formula  space group  method  result
Cu3 Se2 Te1  Imm2, No. 44  PBEsol  ρ 6.62 g/cm³; ΔE vs. competing phases 37 meV atom⁻¹; DOS at the Fermi level 0.50 per eV per atom
TmTa2B6  P6/mmm  r2SCAN  ρ 11.34 g/cm³; ΔE vs. competing phases 41 meV atom⁻¹; DOS at the Fermi level 0.20 per eV per atom
Mg2HgAs2  I41/acd  r2SCAN  ρ 5.37 g/cm³; ΔE vs. competing phases 104 meV atom⁻¹; atomization energy per atom 2.36 eV atom⁻¹
Fe2Pt2O7  C2/c  r2SCAN+U  ρ 8.86 g/cm³; ΔE vs. competing phases 70 meV atom⁻¹